Computed values

an antiparallel bilayer of PtS2 in AbC AcB stacking, at +4% biaxial strain, sites lettered from the bottom, anions in capitals; optB86b-vdW (remark: not checked against measurements); dipole potential step (upper vacuum relative to lower vacuum) 98.2 mV; interlayer shear mode of rigid layers 20.6 cm⁻¹; LB mode frequency (rigid-layer approximation) 33.0 cm⁻¹; mean on-site electrostatic potential of the top layer with respect to that of the bottom layer 90.0 mV
Janus WSSe (Se-W-S from bottom to top) on monolayer MoSe2 with AbA CaC stacking, sites labeled bottom to top, uppercase for anions and lowercase for cations, strained to the same lattice parameter; HSE06-D3(BJ) on r2SCAN+rVV10 geometries (remark: not checked against measurements); dipole potential step (upper vacuum relative to lower vacuum) -669.3 mV
untwisted (0°) bilayer of SnS2 atop GaSe with the bottom-to-top stacking sequence AbbA BcA, sites labeled bottom to top, uppercase for anions and lowercase for cations, strained to the same lattice parameter; HSE06-D3(BJ) on r2SCAN+rVV10 geometries (remark: not checked against measurements); dipole potential step (upper vacuum relative to lower vacuum) -58.3 mV
an antiparallel bilayer of PtS2 on H-MoTe2 in AbA AcB stacking, sites lettered from the bottom, anions in capitals, strained to a common lattice; rev-vdW-DF2 (remark: not checked against measurements); dipole potential step (upper vacuum relative to lower vacuum) -172.7 mV
bilayer of WSSe (Se-W-S from the bottom) on MoSSe (S-Mo-Se from the bottom) in AbA BcB stacking, sites labeled bottom to top, uppercase for anions and lowercase for cations, strained to the same lattice parameter; HSE06-D3(BJ) on r2SCAN+rVV10 geometries (remark: not checked against measurements); dipole potential step (upper vacuum relative to lower vacuum) 26.5 mV
8-layer stack of H-MoTe2 in AbA BcB CaC AbA BcB CaC AbA BcB stacking, stacking order: bottom → top, anions: uppercase; HSE06-D3(BJ) on r2SCAN+rVV10 geometries (remark: not checked against measurements); dipole potential step (upper vacuum relative to lower vacuum) -367.0 mV; out-of-plane 2D polarization (positive upward) -3.249 pC/m
parallel bilayer of CdBr2 on InSe midway between AbbA BcA and AbbA CaB stacking, sites labeled bottom to top, uppercase for anions and lowercase for cations, strained to the same lattice parameter; HSE06-D3(BJ) on r2SCAN+rVV10 geometries (remark: not checked against measurements); dipole potential step (upper vacuum relative to lower vacuum) 57.4 mV
bilayer of WSSe (S-W-Se from the bottom) in AbA CaC stacking, stacking order: bottom → top, anions: uppercase; HSE06-D3(BJ) on r2SCAN+rVV10 geometries (remark: not checked against measurements); dipole potential step (upper vacuum relative to lower vacuum) 1488.1 mV
bilayer of α-In2Se3 (fourfold side down) in AbBcA CbBaC stacking, stacking order: bottom → top, anions: uppercase; rev-vdW-DF2 (remark: not checked against measurements; rough, as the gap is nearly or fully closed; a layer's own planes slip at some shifts, so it may keep its form only by symmetry); dipole potential step (upper vacuum relative to lower vacuum) -1921.2 mV; interlayer shear mode of rigid layers 12.8 cm⁻¹; LB mode frequency (rigid-layer approximation) 21.8 cm⁻¹
antiparallel bilayer of ZrSe2 on GaSe midway between AbbA BaC and AbbA CbA stacking, sites labeled bottom to top, uppercase for anions and lowercase for cations, strained to the same lattice parameter; HSE06-D3(BJ) on r2SCAN+rVV10 geometries (remark: not checked against measurements); dipole potential step (upper vacuum relative to lower vacuum) -45.6 mV
bilayer of WSSe (S-W-Se from the bottom) on WSe2 midway between AbA BcB and AbA CaC stacking, sites labeled bottom to top, uppercase for anions and lowercase for cations, strained to the same lattice parameter; rev-vdW-DF2 (remark: not checked against measurements); dipole potential step (upper vacuum relative to lower vacuum) 636.7 mV
WSe2 (5 ML, layer sequence AbA BaB AbA BaB AbA), stacking order: bottom → top, anions: uppercase; HSE06-D3(BJ) on r2SCAN+rVV10 geometries (remark: not checked against measurements); dipole potential step (upper vacuum relative to lower vacuum) -0.1 mV; out-of-plane 2D polarization (positive upward) -0.001 pC/m
5-layer stack of WS2 in AbA BaB CbC BcB CbC stacking, stacking order: bottom → top, anions: uppercase; HSE06-D3(BJ) on r2SCAN+rVV10 geometries (remark: not checked against measurements); dipole potential step (upper vacuum relative to lower vacuum) 49.9 mV; out-of-plane 2D polarization (positive upward) 0.442 pC/m
a parallel bilayer of BN in Ab Bc stacking, under a vertical pressure of 8 GPa, sites lettered from the bottom, anions in capitals; rev-vdW-DF2 (remark: not checked against measurements); dipole potential step (upper vacuum relative to lower vacuum) 330.6 mV; interlayer shear mode of rigid layers 61.8 cm⁻¹; LB mode frequency (rigid-layer approximation) 164.5 cm⁻¹; mean on-site electrostatic potential of the top layer with respect to that of the bottom layer 320.3 mV
bilayer of H-MoSTe (S-Mo-Te from the bottom) on WSe2 midway between AbA BaB and AbA CbC stacking, sites labeled bottom to top, uppercase for anions and lowercase for cations, strained to the same lattice parameter; optB86b-vdW (remark: not checked against measurements); dipole potential step (upper vacuum relative to lower vacuum) 1332.0 mV
untwisted (0°) bilayer of ZrS2 atop GaSe with the bottom-to-top stacking sequence AbbA BcA, sites labeled bottom to top, uppercase for anions and lowercase for cations, strained to the same lattice parameter; optB86b-vdW (remark: not checked against measurements); dipole potential step (upper vacuum relative to lower vacuum) -74.0 mV; interlayer shear mode of rigid layers 16.3 cm⁻¹; LB mode frequency (rigid-layer approximation) 33.4 cm⁻¹